Calculated properties

formula, space group, case, functional, volume [Å³ per atom]
LaAg2, P6/mmm, -, r²SCAN, 24.7
TiZrCN, #123, under uniaxial strain of +3% in the [100] direction, SevenNet-0 (machine-learned potential), 11.7